Simulation summary

Calculations on the gas-phase dissociative electron attachment e⁻ + MoF5(NHtBu) → MoF5 + NHtBu⁻ with PBE0-D3(BJ)//ωB97X-D3(BJ) (remark: not checked against measurements) yield a minimum energy thermochemically required for the reaction at 0 K of 1.49 eV. Calculations on the gas-phase reaction e + CoF(NH2) → NH2⁺ + CoF + 2e with ωB97M-V//ωB97X-D3(BJ) (remark: not checked against measurements; a ground state's spin is unsure; spin-contaminated) yield a minimum energy thermochemically required for the reaction at 0 K of 14.55 eV. With B2GP-PLYP-D3(BJ)//ωB97X-D3(BJ), we obtain for electron-impact cracking of CH2=CHCN gas to H⁺ + CHCHCN + 2e⁻ (parent molecule: acrylonitrile) (remark: this method's mean absolute error is over its lab check's limit) a minimum energy thermochemically required for the reaction at 0 K of 18.37 eV. Calculations on the gas-phase dissociative electron attachment e⁻ + mmp → CH3OCH2C(CH3)2⁻ (as loosely held pieces) + O (parent molecule: 1-methoxy-2-methyl-2-propoxyl radical) with PBE0-D3(BJ)//ωB97X-D3(BJ) (remark: not checked against measurements) yield a minimum energy thermochemically required for the reaction at 0 K of 3.01 eV. With ωB97M-V//ωB97X-D3(BJ), we obtain for the gas-phase ion-pair formation e⁻ + InMe2(OAc) → InMe(OAc)⁺ + CH3⁻ + e⁻ (remark: not checked against measurements) a minimum energy thermochemically required for the reaction at 0 K of 9.22 eV. With PBE0-D3(BJ)//ωB97X-D3(BJ), we obtain for the gas-phase EI fragmentation pathway CHI3 + e⁻ → CHI2 + I⁺ + 2e⁻ a minimum energy thermochemically required for the reaction at 0 K of 12.21 eV. Calculations on the gas-phase DEA channel CHF2OCH3 + e⁻ → CHF2O + CH3⁻ (parent molecule: difluoromethyl methyl ether) with B2GP-PLYP-D3(BJ)//ωB97X-D3(BJ) (remark: not checked against measurements) yield a minimum energy thermochemically required for the reaction at 0 K of 3.89 eV. Calculations on the gas-phase dissociative ionization e⁻ + SiMe2F2 → SiMe2F + F⁺ + 2 e⁻ with r2SCAN-D4//ωB97X-D3(BJ) (remark: not checked against measurements) yield a minimum energy thermochemically required for the reaction at 0 K of 24.38 eV.